With PBEsol, we obtain for WGe2 (Cmcm) a N(E) within ~0.4 eV of E_F of 0.394 states/eV per atom.